Q: What does PBE+D3(BJ) give for a neutral Se antisite on the S site in ordered HfS₀.₅SeTe₀.₅ (space group Pm, No. 6) (24-atom cell) (remark: doubtful)?
A: The density of states within about 0.4 eV of the Fermi energy is 0.150 states/eV per atom.